We ran PBE0-D3(BJ)/SMD//B3LYP-D4 on the OH⁻/N(CH3)4⁺ etching of the Si-H bond of the SiH2(GeH3)-H cluster (model for SiGe) in water (3 further explicit waters, etchant at 1 mol/L, its parts already together, associative path) (remark: this method missed its lab check; the change with temperature is unreliable) and found that its log₁₀(k_TST/s⁻¹) per bond (80 °C, [preassociated etchant] = 1 M) is 1.1.